| Formula | Symmetry | System | Theory | Remark | Result |
|---|---|---|---|---|---|
| monoclinic P21/c Hf₀.₅Zr₀.₅O₂ with 1.56% anion-site C doping and 1.56% of O sites vacant for charge compensation | - | stress-free, Hf₁₆Zr₁₆CO₆₂ SQS supercell, one configuration | r²SCAN | not checked against measurements | shortest axis of the pseudocubic unit cell 5.143 Å; intermediate pseudocubic lattice parameter 5.202 Å; largest pseudocubic lattice parameter 5.326 Å |
| amorphous In-Ga mixed oxide with a molar In-to-Ga ratio of 1:2 | - | O atom (bonded to 1 In and 2 Ga; 3.34 Å from the defect) at an O vacancy (charge +2; the missing O was bonded to 1 In and 2 Ga; nearest metals Ga at 1.7 Å, Ga at 2.0 Å, In at 2.5 Å, Ga at 3.0 Å and Ga at 3.0 Å) | HSE06 on r2SCAN geometries | such values missed their lab check; a learned potential made the glass | ¹⁷O quadrupole coupling C_Q (eQV_zz/h) 6.52 MHz |
| InGaZnO₄ (amorphous, low density, 5.24 g/cm³) | - | O atom (neighbours Zn at 1.95 Å (which has 4 O), Zn at 1.95 Å (4 O), In at 2.14 Å (6 O), In at 2.29 Å (4 O); 3.68 Å from the defect) at an O vacancy holding one H (charge -1; as H on metal; the missing O was bonded to 2 In and 1 Zn; nearest metals In at 1.5 Å, In at 1.8 Å, Zn at 2.1 Å, Ga at 3.3 Å and Zn at 3.5 Å) | HSE06 ΔSCF on r2SCAN geometries | not checked against measurements; a learned potential made the glass; it may ionize in a larger cell; metals trap two of the electrons, and in HSE06 such forms are almost never as stable as charge +1; without the cell's charged background, about 0.2 eV higher per unit of positive charge | oxygen 1s core-level binding energy minus its mean value in the film without defects -0.01 eV |
| the product complex of the gas-phase ligand exchange Pt(acac)2 + AlI3 → Pt(acac)I + Al(acac)I2 | - | singlet; acac: acetylacetonate | PW6B95-D3(BJ)//ωB97X-D3(BJ) | not checked against measurements | 298 K enthalpy referenced to the isolated reactants -218.4 kJ mol⁻¹ |
| surface-fluorinated α-Al₂O₃(0001), 15.3 F nm⁻² | - | ligand transfer F* + GaCl3 → Cl* + GaFCl2, which hands Cl to a top Al atom (originally bonded to 3 O and 3 F), 1.37 nm² supercell | ωB97M-V//r2SCAN+rVV10 | r2SCAN+rVV10 missed its lab check on barriers; a surface atom is also pulled from its site | intrinsic activation energy (relative to the adsorbed reactant) 2.03 eV; apparent activation barrier relative to the separated reactants 1.61 eV; transition-state energy relative to the adsorbed products 0.10 eV |
| [MoO(H₃SiO₄)(OH)₂(H₂O)₂] in water | - | octahedral, doublet, ligand bound by 1 O, protonated at O ×3; ligand, in any protonation state: silicate | ωB97M-V/SMD//B3LYP-D4 with 12 explicit outer waters | - | total charge on the outer waters from IAO population analysis 0.16 e |
| ordered Hf₀.₅Zr₀.₅O₂ | Pc, No. 7 | Ta_{Hf}-Si_{Hf}, -1 charge state, polar o-phase, Hf and Zr ordered on alternate (001) planes | r²SCAN | - | net atomic charge from Bader analysis for one O atom 3.8 Å from the center of the defect -1.31 e; net atomic charge from Bader analysis for one Hf atom 4.3 Å from the center of the defect 2.65 e; net atomic charge from Bader analysis for one O atom 4.8 Å from the center of the defect -1.32 e; Zr Bader charge (mean of 2 atoms, 5.2 Å from defect centre) 2.66 e; net atomic charge from Bader analysis for one O atom 5.9 Å from the center of the defect -1.32 e |
| a Ga vacancy near the interface of SiO2 on the polar faces of Al0.25Ga0.75N | - | 5.8 Å into the Al0.25Ga0.75N from interface 1, the metal face, (0001), of Al0.25Ga0.75N against SiO2, at a site bonded to 4 N | HISS | one site in one model; a broken-symmetry spin state; the same calculation in HSE06 missed its lab check | defect transition level (0/-1) above EV of Al₀.₂₅Ga₀.₇₅N 1.54 eV |
| YAG (Y3Al5O12) | Ia-3d | Br on O's site | r2SCAN with HSE06 band edges | such peaks were too low in GaN; this method missed its lab check on levels | photoluminescence peak energy for radiative recombination of a conduction-band electron with the defect in charge state +2 3.98 eV |
| α-quartz SiO₂ | P3₂21, No. 154 | Bi_{Si}, charge 0, spin 1/2, about C1 symmetry, nucleus: O with 1 Si at 1.60 Å and 1 Bi at 2.02 Å, 3.15 Å from the atom with the most spin | DD-PBE0 on HSE06 geometries | - | isotropic hyperfine parameter a for ¹⁷O -58.9 MHz; uniaxial hyperfine constant b of the oxygen-17 nucleus (A∥ = a + 2b) -11.2 MHz; electric quadrupole interaction constant eQV_zz/h of O-17 -6.20 MHz; net spin within the atom's Voronoi cell 0.059 electrons |
| an isolated pair of neutral Re and Ir atoms | - | lowest electronic state found, head-on collision, by centre-of-mass energy | scalar-relativistic Hartree-Fock | not checked against measurements; lacks spin-orbit coupling, which matters here | internuclear separation at closest approach for E = 10 eV 1.716 Å; internuclear separation at closest approach for E = 30 eV 1.471 Å; internuclear separation at closest approach for E = 100 eV 1.221 Å |
| the reaction ZrF4* + Si* → ZrF3* + SiF* on Si-terminated ZrSi2(021) (axes c < a < b) | - | - | rev-vdW-DF2 | this method missed its lab check; the saddle is only one stage's, and another may be higher; DFT didn't follow the whole path | reaction barrier referenced to the separately adsorbed reactants 0.71 eV |
| β-Si3N4(0001) with 6.0 NH2 and 6.0 NH per nm² | - | band of the wag of NH2 bonded to Hf and Si (the 3rd highest in wavenumber of 3 such; one mode per cell) at the reacting site after the step N-H* + HfCl4 → N-HfCl3* + HCl, 1.5 nm² cell | GGA-PBEsol | not checked against measurements; the product may have lower forms; less sure, as it couples to atoms that were held; rough, from few k-points | IR intensity per cell summed over both in-plane directions 110 km/mol |
| Si(111), with one H on each top Si atom | - | band of the C-C stretch of CH3 bonded to C (mixed with the rock of CH3 bonded to C; the higher in wavenumber of 2 such; 3 modes per cell) at the reacting site after the step Si-H* + Hf(NEtMe)4 → Si-Hf(NEtMe)3* + HNEtMe, 1.2 nm² cell | rev-vdW-DF2 | the product may have lower forms | d_avg of the bonds involved in the stretching mode 1.532 Å |
| gaseous GeMe4 | - | name: tetramethylgermane | binary-encounter-Bethe (BEB) theory on G0W0 levels//ωB97X-D3(BJ) | not checked against measurements | electron energy at the ionization cross section maximum 68 eV |
| an extra Pt atom in hydrogenated amorphous silicon nitride (SiN:H) with 20% H | - | charge 0, mean over cells | r²SCAN | the glass is a bond-switching model | Bader net charge qB of Pt at the initial site of the migration path -0.83 e; total magnetisation at the starting point of the migration path 0.0 Bohr magnetons; closest-atom distance from Pt at the starting site for migration 1.69 Å; strain energy of the amorphous host at the initial state of the hop 3.35 eV |
| solid Li(C12H25Si2)(tmeda) (C12H25Si2 has SMILES C[Si](C)(C)C1=C[C-]([Si](C)(C)C)CCC1) | - | molecular crystal, space group Pna21, 4 formula units per primitive cell, an ordered model of a disordered crystal | rev-vdW-DF2 | this method missed its lab check on differences between like compounds; this functional's sublimation energies depend on the pseudopotentials | E_sub (no ZPE or thermal corrections) 129.1 kJ mol⁻¹; molar enthalpy of sublimation at T = 298 K, taken as the electronic sublimation energy minus 2RT 124.2 kJ mol⁻¹; E(unrelaxed isolated molecule) − E(crystal per molecule) 142.4 kJ mol⁻¹; negative of the intramolecular strain energy in the crystal -13.3 kJ mol⁻¹ |
| 4H-SiC | P63mc | Be on Si's site next to Ti on Si's site, 4H polytype, charge 0, spin 1, on the hexagonal site of Si and the quasi-cubic site of Si, about Cs symmetry, nucleus: Si with 4 C at 1.87 to 1.90 Å, 1.87 Å from the atom with the most spin, mean of 2 alike | HSE | rough, as it's sensitive to the k-mesh; the isotropic part lacks core polarization | weakest principal silicon-29 hyperfine coupling 9.96 MHz; ²⁹Si A-tensor principal component of second-largest magnitude 13.5 MHz; ²⁹Si principal hyperfine coupling constant of largest magnitude 14.3 MHz |
| m-HfO₂ | - | Ti_{Hf}-N_{O}, charge +2, spin 1/2, on the O site with 3 Hf at a mean 2.08 Å, about C1 symmetry, nucleus: N with 1 O at 1.37 Å, 1 Ti at 2.01 Å and 1 Hf at 2.34 Å, part of the defect and with the most spin | r2SCAN on HSE06 geometries | in a test radical the isotropic part was over 25% off the all-electron value | a_iso(¹⁴N) 58.5 MHz; dipolar hyperfine coupling T of ¹⁴N (A∥ = A_iso + 2T) 40.8 MHz |
| N on O's site with added H near the interface of amorphous SiO2 on amorphous InGaZnO4 (model 2) | - | 6.4 Å into the amorphous InGaZnO4 from interface 1 | HISS | one site in one model; a metastable level in HSE06; its depth differs with its charge; the same calculation in HSE06 missed its lab check | thermodynamic transition level ε(+1/0) relative to the valence band maximum of amorphous InGaZnO₄ 1.10 eV |
| AlClI₂* → AlClI* + I* on the Al-terminated Ni₂Al₃(10-11) surface | - | - | harmonic transition-state theory on r2SCAN+rVV10//rev-vdW-DF2 | the same calculation in rev-vdW-DF2 missed its lab check on barriers | 200 °C forward rate constant, log10(k/s⁻¹) 9.6; 300 °C forward rate constant, log10(k/s⁻¹) 10.2; 400 °C forward rate constant, log10(k/s⁻¹) 10.6; log10 kb (s⁻¹ per site, unit coverages) at 300 °C 9.7; log10 of the reactive sticking probability at 300 °C 0.0 |
| ferroelectric Pca2_1 ZrO₂(001) film sandwiched between Ti-terminated TiN(111) electrodes under short-circuit conditions | - | 8 cation planes thick, rock-salt TiN strained to fit the film, abrupt single-domain model, polarization counted from cubic fluorite, polarized from bottom to top, with one O moved from the film's outermost layer into the electrode at the bottom interface, one per 80 Å², neutral cell, planes counted from the interface that the polarization points away from | r2SCAN+rVV10 | not checked against measurements; an electrode reconstructed; the defect may be spread over several sites | mean cation Bader charge q_Bader in cation plane 1 2.19 e; mean cation Bader charge q_Bader in cation plane 2 2.62 e; mean cation Bader charge q_Bader in cation plane 3 2.68 e; mean cation Bader charge q_Bader in cation plane 4 2.68 e; mean cation Bader charge q_Bader in cation plane 5 2.68 e; mean cation Bader charge q_Bader in cation plane 6 2.67 e |
| amorphous Ga-Zn mixed oxide with a molar Ga-to-Zn ratio of 5:1 | - | O atom (bonded to 2 Ga and 1 Zn; to 3 Ga and 1 Zn without the defect; 3.12 Å from the defect) at an O vacancy (charge 0; the missing O was bonded to 3 Ga; nearest metals Ga at 1.5 Å, Ga at 1.8 Å, Ga at 2.4 Å, Zn at 3.2 Å and Ga at 3.5 Å) | r²SCAN | such values missed their lab check; a learned potential made the glass | ¹⁷O quadrupole coupling C_Q (eQV_zz/h) 5.95 MHz; EFG tensor asymmetry 0.36 |
| CH3C(CH2)(CH3)N adsorbed on Si-terminated TaSi2(10-12) precovered with 15.7 Si per nm² | - | 1.53 nm² cell | rev-vdW-DF2 | the layer rearranges into a lower form than its reference; the layer has a lower arrangement that the search missed; the layer is metastable | minimum bond length from adsorbed-species carbon to surface silicon 1.93 Å; minimum bond length from adsorbed-species nitrogen to surface silicon 1.74 Å; length of the longest C-C bond within the adsorbed species 1.57 Å; r(C–N) within the adsorbate 1.49 Å |
| Ge(111), with one H on each top Ge atom | - | etch step (*Ge)Ge(OH)3 + H2O(g) → *GeH + Ge(OH)4(g) (H2O breaking the last Ge-Ge back bond), 1.25 nm² cell | transition-state theory on HSE06-D3(BJ)//r2SCAN+rVV10 | r2SCAN+rVV10 missed its lab check on barriers | log10(r/s⁻¹) for barrier crossing per vacant site from the gas at 1 Torr and 25 °C -21.8; log10(r/s⁻¹) for barrier crossing per vacant site from the gas at 1 Torr and 250 °C -11.7; log10(r/s⁻¹) for barrier crossing per vacant site from the gas at 1 Torr and 600 °C -6.2; log10 of the rate constant in s⁻¹ for reaction from the adsorbed state at 25 °C -18.3; log10 of the rate constant in s⁻¹ for reaction from the adsorbed state at 250 °C -5.2; log10 of the rate constant in s⁻¹ for reaction from the adsorbed state at 600 °C 1.8 |
| the aqueous oxidation of the Si-Ge bond of Si(GeH3)2(OH)-GeH3 (a cluster model of SiGe) by H2O2 with F⁻ | - | 3 further explicit waters, etchant at 1 mol/L, its parts already together, multistep oxidation | ωB97M-V/SMD//B3LYP-D4 | this method missed its lab check; ωB97M-V's barriers for Ge and SiGe are far above those from measured etch rates | activation free energy at 25 °C (largest rise from the reactants or any earlier minimum) 79.2 kJ mol⁻¹; decadic logarithm of the Eyring–Polanyi rate per bond in s⁻¹ at 25 °C with the pre-formed etchant complex at 1 mol dm⁻³ -1.1 |
| Ga:ZrO₂ in the antipolar Pbca phase, 12.5 cation% Ga, with compensating V_O on 3.12% of O sites | - | 0% biaxial strain relative to the polar phase's (111) plane, lowest-energy orientation for this phase, one Zr₂₈Ga₄O₆₂ SQS cell | GGA-PBEsol | not checked against measurements; the polar phase is strongly distorted | film energy relative to the polar orthorhombic phase (Pca2_1) film 29.8 meV per formula unit |
| amorphous Ga-Zn mixed oxide with a molar Ga-to-Zn ratio of 1:5 | - | O atom (bonded to 1 Ga and 2 Zn; 2.83 Å from the defect) at an O vacancy holding one H (charge -1; as H on metal; the missing O was bonded to 4 Zn; nearest metals Zn at 1.9 Å, Zn at 2.0 Å, Zn at 2.1 Å, Zn at 2.2 Å and Zn at 3.4 Å) | r²SCAN | not checked against measurements; a learned potential made the glass; it may ionize in a larger cell; metals trap two of the electrons, and in HSE06 such forms are almost never as stable as charge +1; without the cell's charged background, about 0.2 eV higher per unit of positive charge; with the core hole its sign may differ | O 1s binding energy shift in the initial-state approximation, relative to the O mean in the pristine film -0.48 eV; initial-state ΔBE(O 1s) vs. the same atom without the defect -0.20 eV |
| breakdown of CHCHCHCHC already adsorbed on platinum (111) into CHCHCHC* and CH* | - | - | r2SCAN+rVV10//rev-vdW-DF2 | not checked against measurements | reaction energy relative to isolated adsorbed species, without coadsorbate interactions 0.03 eV |
| GaAs(110) with OH on every surface Ga and H on every surface As, one per atom | - | reaction O-H* + Ti(NMe2)4 → O-Ti(NMe2)3* + HNMe2 (first ligand exchange), 1.35 nm² supercell | r2SCAN+rVV10 | not checked against measurements | E_ads of the unreacted molecule (negative = bound) -1.03 eV; ΔE_rxn from the separated reactants to the separated products -1.29 eV; overall reaction energy at the best site found, separated reactants to separated products -1.82 eV; reaction energy from separated reactants to adsorbed products, before desorption -1.55 eV; desorption energy of the gas-phase product 0.26 eV |
| hydroxylated monoclinic (-111) ZrO₂ with surface densities of 2.3 × 10¹⁴ cm⁻² terminal OH, 2.3 × 10¹⁴ cm⁻² bridging OH and 2.3 × 10¹⁴ cm⁻² H₂O | - | C atom (in C9H24HfN3; bonded to 2 H, N and C; one of 3 alike) of the adsorbed product of the step O-H* + Hf(NEtMe)4 → O-Hf(NEtMe)3* + HNEtMe, coverage = 0.75/nm2 | PBEsol ΔSCF on r2SCAN+rVV10 geometries | its lab check passed, but had no case like this; the product may have lower forms | C 1s BE (vs. E_vac of the adsorbate-free surface, one-point calibration to experiment) 290.03 eV |
| amorphous In-Ga mixed oxide with a molar In-to-Ga ratio of 2:1 | - | Ga atom (bonded to 5 O at 1.89 to 2.07 Å), defect-free, melt-quenched sample 8 | HSE06 on r2SCAN geometries | such values missed their lab check; a learned potential made the glass | NQCC C_Q for Ga-71 -10.8 MHz |